Calculated properties

At the r²SCAN level, TiSnPtSe6 in Cm (remark: doubtful: it includes the strain energy of another functional's geometry) shows a ΔE_f of -0.67 eV per atom.

According to GGA-PBE, the (11-20) facet of CuPt-type Ga2AsSb (8.5 Å film) has a VBM depth below vacuum of 4.74 eV.

According to PET-OMAD-S (machine-learned potential), the (100) facet of B19 WIr (4.4 Å film) has a surface formation energy of 2.72 J m⁻².

According to GGA-PBE, a neutral Al antisite on the As site (next to 1 Al and 3 In) in In3AlP2As2 in R3m (32-atom cell) has a mean outward displacement of first-shell atoms from the defect site of 0.037 Å and a largest atomic shift in the host crystal of 0.176 Å.

According to PET-OMat-S (machine-learned potential), Mg2BeCd2Te5 in R3m has a lowest zone-center optical phonon frequency (negative if imaginary) of 21.35 1/cm.

At the r²SCAN level, an Au-for-Rh substitution in YRh2Si2 in I4/mmm (1 in 10) shows a cell parameter a of 4.051 Å, a lattice constant c of 9.994 Å, a mean dopant–neighbour distance over the 4 closest atoms of 2.507 Å and a lattice volume change on a per-atom basis of 0.875 %.

According to PET-MAD-S 1.6 (machine-learned potential), KNaI2 in R-3m has a mean atomic volume of 38.3 Å³ per atom.

At the GGA-PBE level, NbMoN2 in P3m1 shows a density of electronic states g(E) within roughly 0.4 eV on either side of the Fermi level of 0.336 states/eV per atom.

At the PET-OMat-S (machine-learned potential) level, GeSn3Si2N8 in Pm shows a bulk elastic modulus of 144 GPa.

At the r²SCAN level, the (001) facet of S-phase MgCuAl2 (7.0 Å film) shows a surface formation energy of 1.56 J m⁻².

According to HSE, a 2D form of Sb2Te3 in R-3m (1 layer) has a theoretical band gap of 1.02 eV. As measured, bulk Sb2Te3 (rhombohedral, R-3m) has a band gap of 0.3 eV.

At the PBE+D3(BJ) level, the (010) facet of AgAu2 in Immm (8.2 Å film) shows a density of electronic states g(E) within roughly 0.2 eV on either side of the Fermi level of 0.275 states/eV per atom.

At the SevenNet-0 (machine-learned potential) level, Ge substituting for Ga (site 1 of 5) in Ga5AlAs6 in P3m1 (1 in 15) shows a substitutional energy of 0.72 eV.

According to GGA-PBE, Sc3Al2GaN6 in C2/m (remark: doubtful: it includes the strain energy of another functional's geometry) has a ΔE_f of -1.21 eV per atom.

At the r2SCAN+D4 level, orthorhombic BaCeO3 in Pnma shows a theoretical minimum vertical band gap of 2.463 eV. As measured, it has a band gap of 3.2 eV (perovskite).

According to MACE-MPA-0 (machine-learned potential), the (100) facet of HfSnO4 in Cmmm (10.1 Å film) has a surface formation energy of 0.95 J m⁻².

At the PBE0@PBE level, Al4TaNb3O16 in Immm shows a theoretical largest energy gap near the Fermi level of 4.174 eV and a theoretical E_gap (HOMO-LUMO) of 4.174 eV.

According to GGA-PBEsol, a (001) thin film of Sc2SnO5 (about 10 Å thick (on the ordered crystal's own axes), with S for the outermost O) has a theoretical minimum vertical band gap of 0.802 eV.

At the GGA-PBEsol level, the (11-20) facet of In4AlP3Sb2 in R3m (4.3 Å film) shows a mean nearest-neighbour distance of 2.500 Å, a distance between the top and bottom atomic planes of the slab of 3.257 Å and a separation of the closest pair of atoms of 2.326 Å.

According to PET-OMat-S (machine-learned potential), the (110) surface of Al2MnCu in P4/mmm (6.0 Å film) has a surface formation energy of 1.50 J m⁻².

According to rVV10, a neutral Si vacancy in SiC in Imm2 (under +2.25% of biaxial strain in the (110) plane, 32-atom cell, Si-rich) (remark: doubtful: it includes the strain energy of another functional's geometry) has a defect formation enthalpy ΔH_f of 7.06 eV.

At the r²SCAN level, a neutral vacancy on the Co sublattice (site 1 of 2) in Co3NiSi8 in Pmmm (24-atom cell, from the pure elements) (remark: doubtful: it includes the strain energy of another functional's geometry) shows a defect formation enthalpy ΔH_f of 2.59 eV.

At the GGA-PBE level, a Bi-for-S substitution in 2H-MoS2 in P6_3/mmc (under +3.6% of biaxial strain in the (0001) plane, 1 in 16) (remark: doubtful: it includes the strain energy of another functional's geometry) shows a substitutional energy of 2.23 eV.

At the GGA-PBE level, ZnGeSb2 in P-4m2 shows a cell parameter a of 4.327 Å and a lattice constant c of 5.521 Å.